r2SCAN on HSE06 geometries predicts that a vacancy–phosphorus defect pair (VSi–PGe) in zinc blende Si0.5Ge0.5 (an ordered alloy, charge 0, spin 1/2, about Cs symmetry, nucleus: Ge with 3 Si at 2.40 Å, with the most spin) (remark: the isotropic part lacks core polarization) has an isotropic hyperfine coupling A_iso of the ⁷³Ge nucleus of -156 MHz and a ⁷³Ge dipolar hyperfine constant T (A∥ = a_iso + 2T) of -20.1 MHz.
DD-PBE0 on HSE06 geometries predicts that a fluorine–vacancy defect pair (F_i–V_Ge) in diamond-cubic Ge (space group Fd-3m) (at the measured lattice, charge -2, spin 1/2, about C1 symmetry, nucleus: Ge with 4 Ge at 2.45 to 2.46 Å, 2.46 Å from the atom with the most spin) (remark: probably depends on the cell's size; sensitive to the k-mesh; the isotropic part lacks core polarization) has an isotropic hyperfine coupling A_iso of the ⁷³Ge nucleus of -11.1 MHz and a ⁷³Ge dipolar hyperfine constant T (A∥ = a_iso + 2T) of -1.65 MHz.
HSE06 gives substitutional boron on the germanium site (BGe) in α-quartz GeO2 (space group P3121) (charge +1, spin 1, about C1 symmetry, nucleus: Ge with 4 O at 1.72 to 1.83 Å, 4.13 Å from the atom with the most spin) (remark: a lower, rearranged state exists; the isotropic part lacks core polarization) an isotropic hyperfine coupling A_iso of the ⁷³Ge nucleus of 6.63 MHz and a ⁷³Ge dipolar hyperfine constant T (A∥ = a_iso + 2T) of -0.08 MHz.